rev-vdW-DF2 run on reaction Ni(tmeda)Cl2(g) + 2 SiH3N(CH3)2(g) → NiSi(s) + tmeda(g) + 2 CH3NCH2(g) + SiCl2(g) + 4 H2(g), tmeda: tetramethylethylenediamine (remark: this method missed its lab check, putting depositions too far uphill) finished: electronic reaction energy = 2.21 eV, reaction free energy with each gas at 1 bar (200 °C) = -1.67 eV, reaction free energy with each gas at 1 bar (300 °C) = -2.35 eV, reaction free energy with each gas at 1 bar (400 °C) = -3.04 eV
optB88-vdW//rev-vdW-DF2 run on the reaction Sc(Me-amd)3(g) + 3 Al(CH3)3(g) → Al3Sc(s) + 3 CH3CHNCH3(g) + 9/2 C2H4(g) + 3 HCN(g) + 6 H2(g), Me-amd: N,N'-dimethylacetamidinate (remark: this method missed its lab check, putting depositions too far uphill) finished: electronic reaction energy = 13.03 eV, reaction free energy with each gas at 1 bar (200 °C) = 4.27 eV, reaction free energy with each gas at 1 bar (300 °C) = 2.74 eV, reaction free energy with each gas at 1 bar (400 °C) = 1.23 eV
optB88-vdW//rev-vdW-DF2 run on reaction Co(iPr-dad)2(g) + 1/2 Si2H6(g) → CoSi(s) + 2 CH3CH(CH3)NCCHNC(CH3)CH3(g) + 7/2 H2(g), iPr-dad: 1,4-diisopropyl-1,4-diazabutadiene (remark: this method missed its lab check, putting depositions too far uphill) finished: electronic reaction energy = 2.60 eV, reaction free energy with each gas at 1 bar (200 °C) = -0.86 eV, reaction free energy with each gas at 1 bar (300 °C) = -1.46 eV, reaction free energy with each gas at 1 bar (400 °C) = -2.07 eV
optB88-vdW//rev-vdW-DF2 run on reaction MoOCl4(g) + 3 HCOOH(g) → Mo(s) + 3 CO2(g) + 4 HCl(g) + H2O(g) (remark: this method missed its lab check, putting depositions too far uphill) finished: electronic reaction energy = 1.05 eV, reaction free energy with each gas at 1 bar (200 °C) = -1.73 eV, reaction free energy with each gas at 1 bar (300 °C) = -2.23 eV, reaction free energy with each gas at 1 bar (400 °C) = -2.73 eV
RPBE//rev-vdW-DF2 run on reaction 3 [Al(N(CH3)2)3]2(g) + Ru(CO)4(g) → RuAl6(s) + 9 HN(CH3)2(g) + 9 CH3NCH2(g) + 4 CO(g) (remark: this method missed its lab check, putting depositions too far uphill) finished: electronic reaction energy = 13.22 eV, reaction free energy with each gas at 1 bar (200 °C) = -2.25 eV, reaction free energy with each gas at 1 bar (300 °C) = -5.20 eV, reaction free energy with each gas at 1 bar (400 °C) = -8.14 eV
RPBE//rev-vdW-DF2 run on reaction W(CO)₆(g) + 2 SiH₃CH₃(g) → WSi₂(s) + 6 CO(g) + 2 H₂(g) + 2 CH₄(g), per W(CO)₆ consumed (remark: this method missed its lab check, putting depositions too far uphill) finished: electronic reaction energy = 2.84 eV, reaction free energy with each gas at 1 bar (200 °C) = -1.73 eV, reaction free energy with each gas at 1 bar (300 °C) = -2.62 eV, reaction free energy with each gas at 1 bar (400 °C) = -3.50 eV
optB88-vdW//rev-vdW-DF2 run on the reaction 3 Ir(acac)3(g) + 7/2 H2(g) + 5 SiH4(g) → Ir3Si5(s) + 9 CH3CHCH2(g) + 9 CH2CO(g) + 9 H2O(g), acac: acetylacetonate (remark: this method missed its lab check, putting depositions too far uphill) finished: electronic reaction energy = 4.02 eV, reaction free energy with each gas at 1 bar (200 °C) = -9.21 eV, reaction free energy with each gas at 1 bar (300 °C) = -12.04 eV, reaction free energy with each gas at 1 bar (400 °C) = -14.82 eV
rev-vdW-DF2 run on reaction 5 Al(CH3CH(CH2)CH3)3(g) + TiCpCl3(g) → Al3Ti(s) + AlCp(g) + AlCl3(g) + 15 CH3C(CH2)CH3(g) + 15/2 H2(g) (remark: this method missed its lab check, putting depositions too far uphill) finished: electronic reaction energy = 11.35 eV, reaction free energy with each gas at 1 bar (200 °C) = -3.80 eV, reaction free energy with each gas at 1 bar (300 °C) = -6.48 eV, reaction free energy with each gas at 1 bar (400 °C) = -9.18 eV